Rb2CuCl3 (Pnma)
functional: HSEsol
calculated band gap: 3.82 eV